First-principles data

Within HISS, oxygen interstitial defect in amorphous In-Ga-Zn oxide of metal composition In:Ga:Zn = 2:3:1 (Fermi level at the conduction band edge, relative to ½O$_2$) (remark: a learned potential made the glass; not checked against measurements, and a related check on crystals missed) is found to have a formation energy standard deviation among defect sites, charge 0 of 0.25 eV and a formation energy standard deviation among defect sites, charge -2 of 0.41 eV.
wurtzite AlN with Er on 8.33% of the cation sites (stress-free, one quasi-random Al44Er4N48 cell) was studied in r²SCAN (remark: not checked against measurements), where its lattice parameter a equals 3.167 angstrom and its cell parameter c equals 5.026 angstrom.
Within HSE06 on r2SCAN geometries, an O atom (bonded to 3 Ga; 2.92 Å from the defect) at an O vacancy (charge 0; the missing O was bonded to 2 Ga and 1 Zn; nearest metals Ga at 2.3 Å, Zn at 2.7 Å, Ga at 3.1 Å, Ga at 3.2 Å and Zn at 3.5 Å) in amorphous InGaZnO4 (remark: such values missed their lab check; a learned potential made the glass; includes a lasting rearrangement of the glass) is found to have a C_Q(¹⁷O) of 5.43 MHz.
A Ga atom (bonded to 4 O; 3.37 Å from the defect) at interstitial H (charge -1; as a hydroxyl; nearest metals Ga at 2.3 Å, Zn at 2.4 Å, Zn at 2.5 Å, Zn at 2.6 Å and Zn at 2.6 Å) in amorphous In-Ga-Zn oxide (In:Ga:Zn = 1:3:6) was studied in LAK on r2SCAN geometries (remark: such values missed their lab check; a learned potential made the glass; metals trap two of the electrons, and in HSE06 such forms are almost never as stable as charge +1; includes a lasting rearrangement of the glass), where its ⁷¹Ga quadrupolar coupling constant C_Q equals -12.6 MHz.
Within HISS + transition-state theory with r2SCAN prefactors, substitutional hydrogen on an oxygen site (H_O) in amorphous In$_2$O$_3$ (averaged over sites) (remark: a learned potential made the glass; not checked against measurements; in r2SCAN it would probably ionise first at most sites) is found to have a base-10 logarithm of the transition-state-theory rate (per second) of the lowest-barrier H hop between metal neighbors, q = +1, 100 °C of -12.3, a base-10 logarithm of the transition-state-theory rate (per second) of the lowest-barrier H hop between metal neighbors, q = +1, 250 °C of -5.0 and a base-10 logarithm of the transition-state-theory rate (per second) of the lowest-barrier H hop between metal neighbors, q = +1, 400 °C of -0.9.
One N2 molecule in amorphous SiO2 of low density (at one cell's lowest site, centred 3.26 Å from the nearest atom of the undisturbed glass, closest contact N to O 3.17 Å, at rest) was studied in r2SCAN+rVV10 (remark: the glass is a bond-switching model), where its harmonic wavenumber ν̃ of the highest-frequency guest mode in a rigid glass matrix equals 2500 1/cm, its guest harm. vib. freq. (2nd highest, glass fixed) equals 110 1/cm, its 3rd highest guest harmonic frequency in the frozen-host approximation equals 70 1/cm, its 4th highest harmonic eigenfrequency of the guest with the glass immobilised equals 70 1/cm, its 5th highest harmonic eigenfrequency of the guest with the glass immobilised equals 40 1/cm and its 6th highest harmonic eigenfrequency of the guest with the glass immobilised equals 40 1/cm.
The reaction SiMe(NMe2)3 → SiMe(NMe2)2* + NMe2* (SiMe(NMe2)3 = tris(dimethylamino)(methyl)silane) on clean Cu(111) (supercell area 0.88 nm², p$_{gas}$ = 10 Pa) was studied in transition-state theory on r2SCAN+rVV10 (remark: this method missed its lab check on sticking probabilities; crowded by its periodic images; with estimated vibrations), where its log10 of the forward prefactor in s⁻¹ at 250 °C, with the adsorbed state as the initial state equals 14.6 and its lg(k/s⁻¹) for the reaction starting from the adsorbed state, 250 °C equals 1.0.
The initial uptake of tricarbonyl(trimethylenemethane)ruthenium with no inhibitor on wurtzite CoO(0001) with 5.7 bridging OH per nm² (a model of cobalt's native oxide) versus amorphous SiO2 with 4.1 OH per nm² (precursor partial pressure 10 Pa) was studied in transition-state theory on HSE06-D3(BJ)//r2SCAN+rVV10 (no better than guessing on published processes) (remark: r2SCAN+rVV10 missed its lab check on sticking probabilities; first steps on ideal surfaces, not a film's selectivity; one patch of a glass that a learned potential made; the limits are for a further step that takes 1 s or no time; the reference surface relaxed to a lower form; the slab has a lower form; this approach missed its lab check on selectivity; uptake on oxidised Co is rough), where its lower limit of log10 of the uptake rate on oxidised Co over that on SiO$_2$ at 150 °C equals -7.4, its lower limit of log10 of the uptake rate on oxidised Co over that on SiO$_2$ at 250 °C equals -5.3, its lower limit of log10 of the uptake rate on oxidised Co over that on SiO$_2$ at 350 °C equals -3.7, its upper limit of log10 of the uptake rate on oxidized Co over that on SiO$_2$ at 150 °C equals -2.7, its upper limit of log10 of the uptake rate on oxidized Co over that on SiO$_2$ at 250 °C equals 0.1 and its upper limit of log10 of the uptake rate on oxidized Co over that on SiO$_2$ at 350 °C equals 2.3.
a van der Waals stack of 4 WS$_2$ monolayers arranged as AbA/BcB/CbC/BaB (anion positions in capital letters, lowest atomic plane first) was studied in LDA (remark: not checked against measurements; the LDA lacks long-range dispersion), where its interlayer binding energy per interface equals 12.29 meV/Å².
Cu$_{C}$ in dimolybdenum carbide (#60) (element-rich limits at μ$_i$ = μ$_i$(pure element) or where a vacancy formation energy reaches zero, other compounds neglected) was studied in r²SCAN (remark: not checked against measurements), where its dissolution energy of Cu from bulk Cu (Mo-rich) equals 4.03 eV and its dissolution energy of Cu from bulk Cu (C-rich) equals 4.53 eV.
Within r2SCAN-D4/SMD//B3LYP-D4, HF-facilitated water attack on cluster-modeled SiO$_2$ (Si(OSiH$_3$)(OH)$_2$-OSiH$_3$) with Si-O bond rupture in an aqueous medium (with 3 extra explicit water molecules and 1 M etchant, via an associative route) (remark: this method missed its lab check) is found to have a ΔG‡(25 °C, largest rise from reactants or any earlier minimum) of 83.1 kJ/mol and a log10 of the pseudo-first-order Eyring rate constant per bond in s⁻¹ at 25 °C and 1 mol/L etchant of -1.8.
Substitutional Ru on the Au site at the maximum of the generalized stacking fault energy (GSFE) curve for 1/6[11$\bar{2}$] slip on the (111) plane in gold (#225) was studied in r²SCAN, where its ruthenium Bader net charge at the nearest site to the fault plane equals 0.47 e, its d$_{NN}$(Ru), site closest to fault plane equals 2.815 angstrom, its ruthenium Bader net charge away from the fault (bulk-like site) equals 0.46 e, its shortest interatomic distance to Ru at a site far from the fault equals 2.881 angstrom and its relaxation volume Ω$_{rel}$ in the bulk-like region distant from the fault equals -2.5 Å^3.
the reaction of NH$_3$ with SiF$_3$–OSi(OH)$_3$ (model compound for SiO$_2$) that cleaves the Si–O linkage in aqueous solution (with 3 extra explicit water molecules and 1 M etchant, via an associative route) was studied in PBE0-D3(BJ)/SMD//B3LYP-D4 (remark: this method missed its lab check; the change with temperature is unreliable), where its log10 of the pseudo-first-order Eyring rate constant per bond in s⁻¹ at 80 °C and 1 mol/L etchant equals 2.3.
Within r2SCAN-D4/SMD//B3LYP-D4 with no outer waters, the aqueous equilibrium [NbOF3(OH)(H2O)]⁻ + HF ⇌ [NbOF4(H2O)]⁻ + H2O (remark: not checked against measurements, and ωB97M-V/SMD's mean absolute error on binding constants is 8.1 log units) is found to have a logarithmic equilibrium constant log K at 25 °C of 9.0.
V_OH defect (one H inside an O vacancy) in a-In-Ga-Zn-O with In:Ga:Zn = 4:1:1 (n-type limit (E$_F$ at the CBM), references ½O$_2$ and ½H$_2$) was studied in HSE06 (relaxed in HSE06) (remark: a learned potential made the glass; not checked against measurements), where its formation energy standard deviation among defect sites, charge +1 equals 0.35 eV.
an isolated B⁰–Y⁰ atom pair (in the lowest electronic state located) was studied in scalar-relativistic r2SCAN, where its energy of the highest occupied orbital at an internuclear distance of 0.125 Å equals -4.12 eV, its energy of the highest occupied orbital at an internuclear distance of 0.15 Å equals -4.10 eV, its energy of the highest occupied orbital at an internuclear distance of 0.2 Å equals -4.11 eV, its energy of the highest occupied orbital at an internuclear distance of 0.25 Å equals -4.10 eV, its energy of the highest occupied orbital at an internuclear distance of 0.3 Å equals -3.75 eV and its energy of the highest occupied orbital at an internuclear distance of 0.35 Å equals -2.98 eV.
oxygen interstitial defect in amorphous In-Ga-Zn oxide of metal composition In:Ga:Zn = 3:2:1 (at a site where it rests at charge 0 as a peroxide ion, with O bonded to In at 2.15 Å, Zn at 2.17 Å, In at 2.55 Å, and O bonded to Ga at 1.88 Å, Zn at 2.19 Å) was studied in HSE06 (remark: a learned potential made the glass; not checked against measurements, and a related check on crystals missed; a single hole may be bound too weakly; one site in one model), where its effective Hubbard correlation energy U of the defect equals -0.72 eV.
Mo(110) with adsorbed CH$_2$CHC was studied in rev-vdW-DF2, where its shortest C-Mo distance (adsorbate C, surface Mo) equals 2.08 angstrom, its shortest H-Mo distance (adsorbate H, surface Mo) equals 2.05 angstrom, its largest C-C bond length inside the adsorbate equals 1.46 angstrom and its longest carbon-hydrogen bond length in the adsorbate equals 1.15 angstrom.
A Ga atom (bonded to 4 O at 1.79 to 1.94 Å) in amorphous 1:1:2 indium-gallium-zinc oxide (no defects, quench #6) was studied in r²SCAN (remark: such values missed their lab check; a learned potential made the glass; the sign means little, as η is near 1), where its ⁷¹Ga quadrupolar coupling constant C_Q equals 14.0 MHz and its EFG asymmetry parameter η equals 0.99.
Within RPBE, the Σ29 (423)[11-2] symmetric tilt grain boundary in bcc Ta (remark: not checked against measurements) is found to have a work of separation of 3.80 J m-2.
Within r2SCAN+rVV10, a polar o-phase (Pca21) HfO$_2$ (001) film with 6 layers of metal ions and vacuum on both sides (polarization along c, 1×2 surface cell, positive and negative polar surfaces bearing 2 OH⁻ and 2 H⁺ respectively, Nd-doped (2 on Hf sites, with 1 O vacancy, per 52 Å² cell), dopants in the surface cation layer on the positive side) (remark: not checked against measurements; sensitive to the arrangement of H) is found to have an E$_{vac}$ offset change vs. undoped film (P+ face minus P− face) of -0.40 eV.
Within HSE06, interstitial H in amorphous In-Ga-Zn oxide (In:Ga:Zn = 1:4:1) (remark: a learned potential made the glass; not checked against measurements; in r2SCAN it would probably ionise first at some sites) is found to have a standard deviation over sites of the lowest single-hop migration barrier for H moving between metal atoms, charge state -1 of 0.39 eV.
Within r2SCAN + T-matrix and Boltzmann transport, Ag on Si's site in diamond cubic Si (Fd-3m) (charge +1, no free-carrier scattering, 1e20 defects/cm³) (remark: this method missed its lab check on dopants that give free carriers; may not be converged in the phonon mesh; rough, as its electronic state depends on the k-points; sensitive to a small gap between the defect's levels) is found to have a lattice thermal conductivity (LTC) at T = 200 K of 51.3 W m⁻¹ K⁻¹, a lattice thermal conductivity (LTC) at T = 400 K of 34.4 W m⁻¹ K⁻¹ and a lattice thermal conductivity (LTC) at T = 600 K of 26.8 W m⁻¹ K⁻¹.
A C atom (in C2H6N; bonded to 3 H and N; one of 2 alike) of the adsorbed product of the step SiMe3(NMe2) → SiMe3* + NMe2* on bare W(110) (coverage 0.88 per nm²) was studied in PBEsol ΔSCF on r2SCAN+rVV10 geometries (remark: not checked against measurements; the product may have lower forms), where its C 1s BE shift from C attached to 3 H and one N in TMSDMA vapor, after addition of the adsorbate-free substrate's work function equals -0.96 eV.
The etch step (*N)2(*NH)TiF + HF(g) + H2O(g) → (*N)2TiF2···*NH2 + H2O(g) (HF adding across the Ti-N back bond (to *NH), with H2O as the proton's relay; Ti in place of the reacting Si atom) on β-Si$_3$N$_4$(0001) slab capped with 6.0 NH$_2$/nm² and 6.0 NH/nm² (simulation cell of 1.50 nm²) was studied in r2SCAN+rVV10 (remark: not checked against measurements), where its E$_{coads}$ (both molecules before reaction, negative when bound) equals -1.30 eV, its reaction energy from separated reactants to separated products equals -1.05 eV, its adsorbed product complex energy with respect to the isolated reactants equals -1.47 eV and its energy required to desorb the volatile reaction product equals 0.43 eV.
Within r2SCAN ΔSCF on r2SCAN+rVV10 geometries, a surface O atom (bonded to H and 2 Zn; 0.2 Å above the adsorbate-free surface's top heavy atom) beside the adsorbed product of the step O-GaEt2* + H2O → O-GaEt(OH)* + C2H6 (earlier: GaEt3 binds at O-H and loses Et as C2H6) on hydroxylated wz-ZnO(0001) (5.6 μ-OH nm⁻²) (adsorption density 0.92 nm⁻²) (remark: its lab check passed, but had no case like this; the slab has an unscreened polarization field; the product may have lower forms) is found to have a final-state contribution to the O 1s core-level shift relative to the substrate peak of 1.04 eV.
An ordered monolayer of the thiol C10H5F17S (R-SH → RS* + H*, R = 1H,1H,2H,2H-perfluorodecyl, H* on a surface anion) on bare monoclinic HfO2(001) (2.53 molecules per nm², 2 per cell) was studied in rev-vdW-DF2 (remark: this kind of calculation missed its lab check), where its monolayer thickness d between the uppermost atoms of the uncoated substrate and of the molecules, neglecting H equals 10.9 angstrom.
Within ωB97X-D3(BJ), gaseous GaH(OMe) (name: hydrido(methoxo)gallium) is found to have a vibrational zero-point energy of 1.283 eV, a lowest normal-mode frequency (harmonic) of 58 1/cm and a highest ν$_{harm}$ of 3095 1/cm.
The reaction Ge (adatom) + In (top layer) → Ge (top layer) + In (adatom) (an adatom's exchange into the top layer) on InN(11$\bar{2}$0) surface without adsorbates (A = 1.40 nm² per surface cell) was studied in r2SCAN+rVV10 (remark: not checked against measurements), where its energy of reaction equals -1.38 eV.
an extra H atom in amorphous Ti35Si22N43 (in one cell, at the most stable site, with nearby atoms Ti 1.89, Ti 1.89, N 2.61 Å away) was studied in r²SCAN (remark: a learned potential made the glass), where its H vibrational frequency (frozen host, lowest of three modes) equals 586 1/cm, its H vibrational frequency (host atoms fixed, middle of three modes) equals 865 1/cm and its highest of the three normal-mode frequencies of hydrogen in a rigid host equals 1365 1/cm.
Within r²SCAN, the 180° domain wall on (10-10) in wurtzite ZnS (the zigzag inversion boundary IDB*, at +2% biaxial strain across the polar axis) (remark: not checked against measurements) is found to have a domain wall energy of 130.3 mJ/m², an E$_a$ for one-step motion of the whole domain wall, per unit area of 213.6 mJ/m² and a polarization change across the domain wall of 121.1 μC cm⁻².
Within r2SCAN+rVV10, single Cu atom on free-standing monolayer 1H-WSe$_2$ with one Se of the top layer substituted by O (deposited from above, final relaxed position) is found to have a QTAIM charge of Cu of 0.31 e, a Hirshfeld magnetic moment of Cu of 0.43 μB, a net magnetic moment (spin) of 1 μB, a minimum Cu–O distance of 2.07 angstrom, a minimum Cu–Se distance of 2.44 angstrom and a minimum Cu–W distance of 2.77 angstrom.